DFT results

Compound	Symmetry	Case	Method	Cell length a [Å]	Unit-cell parameter b [Å]	Unit cell dimension c [Å]	Theoretical density [g/cm^3]	⟨d_NN⟩ [Å]	Minimum distance from Ca to its nearest neighbors [Å]
Ca2WN2	C2/m	biaxially strained by +1.5% in the (100) plane	PBE	11.05	5.246	6.710	5.630	2.129	2.396